Task: estimate the PBEsol result for PtNi3 in R-3m.
Answer: net spin moment 0.58 μB per atom
In the lab, Ni0.75Pt0.25 (alloy) shows a saturation moment per atom of 0.44 μB.

Q: What does PBEsol give for MgCd2S2Se in I-4m2 (+2.4% biaxial strain in the (001) plane)?
A: The elastic strain energy is 3.626 meV per atom and the ⟨σ_∥⟩ (tension positive) is 0.982 GPa.

Q: What does r2SCAN give for K2Sn2Se5S in P1?
A: The E_f is -0.76 eV per atom.

Q: What does HSE06 give for MgCdGe2As4 in I-4 (+2% uniaxial strain along [100], other dimensions held) (remark: without LO-TO splitting)?
A: The highest optical phonon frequency at Γ is 285 cm⁻¹.